Calculated properties

Crystal, Space group, System, Theory, Remark, E_surf [J/m²]
Rh2Ni3(001) slab, Immm, thickness t = 6.4 Å, SOGGA, doubtful: it includes the strain energy of another functional's geometry, 2.58